First-principles data

Compound, Symmetry, Case, Theory, Remark, Result
WMoSe₄, P3̄m1, "ε_biax = +1.5% in the (0001) plane, all other strains zero", GFN1-xTB (tight binding), -, strain energy per atom 4.779 meV per atom; mean in-plane stress (negative in compression) 2.552 GPa
Al₃FeCo₂Ni₂, I4mm, +0.8% strain applied along the [100] axis, MACE-MPA-0 (machine-learned potential), -, strain energy per atom 0.480 meV per atom; longitudinal stress in uniaxial tension (+) or compression (−) 1.636 GPa
SnSi₄, R3̄m, -2.4% equibiaxial strain in (101̄0), PET-OMat-S (machine-learned potential), -, strain energy per atom 12.79 meV per atom; mean in-plane stress (negative in compression) -3.752 GPa
NiAs-type MoN, P6₃/mmc, -0.75% equibiaxial strain in (112̄0), CHGNet 0.3.0 (machine-learned potential), -, strain energy per atom 1.657 meV per atom; mean in-plane stress (negative in compression) -3.015 GPa
LiAlSn₂O₆, R3, +2.4% equibiaxial strain in (0001), rigid-ion Morse (force field), -, strain energy per atom 13.49 meV per atom; mean in-plane stress (negative in compression) 8.316 GPa
zinc-blende InBi, -, +3% equibiaxial strain in (110), PET-OMat-S (machine-learned potential), -, strain energy per atom 11.35 meV per atom; mean in-plane stress (negative in compression) 1.525 GPa
zinc-blende AlP, F-43m, "-3% biaxial strain in the (110) plane, other dimensions held", PET-OMat-S (machine-learned potential), -, strain energy per atom 24.46 meV per atom; mean in-plane stress (negative in compression) -6.631 GPa
Ga₃AlN₄, Cm, "ε_biax = +3% in the (001) plane, all other strains zero", PET-OMat-S+D3(BJ) (machine-learned potential), -, strain energy per atom 25.97 meV per atom; mean in-plane stress (negative in compression) 11.51 GPa
GaAlSb₂, C2/m, +1% equibiaxial strain in (001), PET-OMAD-S (machine-learned potential), -, strain energy per atom 0.967 meV per atom; mean in-plane stress (negative in compression) 0.704 GPa
Ti2Ni2GeSi3, Pm, "+2% uniaxial strain along [100], other dimensions held", MACE-MPA-0 (machine-learned potential), -, strain energy per atom 3.404 meV per atom; longitudinal stress in uniaxial tension (+) or compression (−) 3.830 GPa
In₄Al₂P₃Sb₃, P3m1, +1.5% strain applied along the [0001] axis, r2SCAN, -, strain energy per atom 2.115 meV per atom; longitudinal stress in uniaxial tension (+) or compression (−) 1.526 GPa
InGaAs₂, Cm, -3% equibiaxial strain in (001), PBEsol, doubtful, strain energy per atom 18.66 meV per atom
HfGeO₄, Cmmm, -3% equibiaxial strain in (001), LDA, -, strain energy per atom 28.07 meV per atom; mean in-plane stress (negative in compression) -14.09 GPa
NbCrN₂, P4/mmm, -1.5% strain applied along the [100] axis, PET-OMat-S (machine-learned potential), -, strain energy per atom 1.761 meV per atom; longitudinal stress in uniaxial tension (+) or compression (−) -3.738 GPa
MoCu₅, R3̄c, "ε_biax = +3% in the (0001) plane, all other strains zero", PET-MAD-S 1.6 (machine-learned potential), -, strain energy per atom 25.92 meV per atom; mean in-plane stress (negative in compression) 10.49 GPa
Ta₂O₅, Pmm2, +1.6% strain applied along the [010] axis, PBE, -, strain energy per atom 1.849 meV per atom; longitudinal stress in uniaxial tension (+) or compression (−) 2.631 GPa
Al4P3As, Cm, "-3.6% uniaxial strain along [010], other dimensions held", GFN1-xTB (tight binding), -, strain energy per atom 11.71 meV per atom; longitudinal stress in uniaxial tension (+) or compression (−) -5.059 GPa
HfTiO4, P2/c, "+1.6% biaxial strain in the (001) plane, other dimensions held", PBE, -, strain energy per atom 7.780 meV per atom; mean in-plane stress (negative in compression) 6.617 GPa
SnSi₅C₆, P3m1, -3% strain applied along the [0001] axis, GFN1-xTB (tight binding), -, strain energy per atom 13.42 meV per atom; longitudinal stress in uniaxial tension (+) or compression (−) -12.47 GPa
YbMg₂SbBi, P3m1, "[0001] axis strained by -2.25%, remaining dimensions unchanged", SevenNet-l3i5 (machine-learned potential), -, strain energy per atom 2.776 meV per atom; longitudinal stress in uniaxial tension (+) or compression (−) -1.313 GPa
InGaP2, P3m1, "-3% uniaxial strain along [1-100], other dimensions held", PET-MAD-S 1.6 (machine-learned potential), -, strain energy per atom 8.685 meV per atom; longitudinal stress in uniaxial tension (+) or compression (−) -4.099 GPa
rock-salt CsBr, Fm-3m, -4.5% biaxial strain in the (001) plane, r2SCAN, -, strain energy per atom 25.03 meV per atom; mean in-plane stress (negative in compression) -2.063 GPa
CrMoO₆, -, "freestanding sheet, ε_biax = -1% in plane", PET-OMAD-S (machine-learned potential), -, strain energy per atom 0.947 meV per atom; average in-plane stress (tensile positive) -0.906 N/m
Fe₇Co, Im3̄m, +2% equibiaxial strain in (001), SevenNet-l3i5 (machine-learned potential), -, strain energy per atom 4.687 meV per atom; mean in-plane stress (negative in compression) 3.307 GPa
SiGe, Pmma, "[001] axis strained by -2.4%, remaining dimensions unchanged", GFN1-xTB (tight binding), -, strain energy per atom 4.843 meV per atom; longitudinal stress in uniaxial tension (+) or compression (−) -2.832 GPa
AgCuTa₂O₆, R32, -1% strain applied along the [0001] axis, optB86b-vdW, doubtful: it includes the strain energy of another functional's geometry, strain energy per atom 0.689 meV per atom
CsTaS₃, P6₃mc, -1% equibiaxial strain in (0001), r2SCAN, -, strain energy per atom 0.933 meV per atom; mean in-plane stress (negative in compression) -0.447 GPa
AgCu2Sn, Pm, "+3.6% uniaxial strain along [001], other dimensions held", r2SCAN, doubtful, strain energy per atom 5.988 meV per atom
InGaZnO₄, R3m, +2% equibiaxial strain in (0001), r2SCAN, -, strain energy per atom 7.811 meV per atom; mean in-plane stress (negative in compression) 5.167 GPa
Ga₄Al₄N₅P₃, Pm, -1.5% strain applied along the [001] axis, MACE-MPA-0 (machine-learned potential), -, strain energy per atom 1.586 meV per atom; longitudinal stress in uniaxial tension (+) or compression (−) -2.396 GPa
GaAl₃As₄, Cm, +3% shear deformation between [001] and [010], PET-MAD-S 1.6 (machine-learned potential), -, strain energy per atom 2.450 meV per atom; τ_shear 1.186 GPa
Ga2NAs, Cm, -0.5% biaxial strain in the (001) plane, MACE-MPA-0 (machine-learned potential), -, strain energy per atom 0.251 meV per atom; mean in-plane stress (negative in compression) -0.468 GPa